Calculated properties

crystal, system, theory, remark, electronic energy of the singlet relative to the triplet [eV]
gaseous TiCpMe2⁻, "triplet, anion of: (cyclopentadienyl)dimethyltitanium", ωB97M-V//ωB97X-D3(BJ), "the singlet is spin-contaminated, so the true gap is probably about twice this", 0.26
gaseous Si(NH2)⁻, "triplet, anion of: amidosilicon", ωB97M-V//ωB97X-D3(BJ), "the singlet is spin-contaminated, so the true gap may differ much; a ground state's spin is unsure; the ion is at best metastable", 0.03